Calculated properties

Task: estimate the GGA-PBEsol result for Ca$_{4}$Ti$_{2}$SiGeO$_{12}$ in I4/mmm (remark: doubtful: the cell and its end members may not have kept one structure).
Answer: energy of mixing from Ca2TiSiO6 and Ca2TiGeO6 in the P4/mmm structure -2.492 meV/atom